YAlO3 (R32); MACE-MPA-0 (machine-learned potential); formation energy: -3.2 eV/atom; vs lab value: YAlO3 (perovskite, Pnma): formation enthalpy = -1813.4 kJ/mol, or -3.7589 eV/atom (298 K)
CdSnO2 (P4mm); PBEsol+D3; mean electron effective mass: 0.35 m_e
B2 NiAl (Pm-3m); PBE (remark: without LO-TO splitting); highest zone-center phonon frequency: 290 cm-1
PbMgSSe (R3m, #160); SevenNet-0 (machine-learned potential); formation energy: -0.9 eV/atom